First-principles data

According to r2SCAN meta-GGA, triclinic Ti6PrSb7O24 (P1) has a formation energy of -2.43 eV/atom.

According to r2SCAN meta-GGA, DyPd5Ge (P4/mmm) has a density of 10.88 g/cm³, an energy above competing phases of -25 meV/atom and a states at Fermi level of 0.14 per eV per atom.

According to r²SCAN+U, tetragonal SnZr8Fe8Ca12Si3O48 (I-4) has a formation energy of -3.06 eV/atom.

According to r2SCAN meta-GGA, monoclinic IrCu2O5 (C2/c) has a formation energy of -0.69 eV/atom.

At the r2SCAN meta-GGA level, orthorhombic PbZr2Ho (Cmcm) shows a volume of 25.9 Å³/atom.

According to r2SCAN meta-GGA, a (110)-oriented surface of triclinic Mo7Zr4TeO32 (P1) has a surface energy of 0.71 J/m2.

According to DFT (PBEsol), the (0001) surface of SrPd2Pt3 (P6/mmm) has a surface energy of 1.79 J/m2.

According to the study of a defect (r²SCAN+rVV10, against HSE06's band edges), a H interstitial defect in beta-Al2Ca3N4 has a defect's formation energy in mid-gap, under the growth that favours it of 1.06 eV.